Computed values

tetragonal MnLaNP [P4/nmm]
functional: PBEsol+SOC
electronic density of states near the Fermi level (within about 0.2 eV): 0.479 states/eV per atom
largest atomic spin magnetic moment: 1.442 μB
largest orbital moment magnitude on any atom: 0.013 μB

tetragonal TaBa₂GeO₆ [P4/mmm], on the lattice of Ba2TaSnO6
functional: r2SCAN
B0: 100 GPa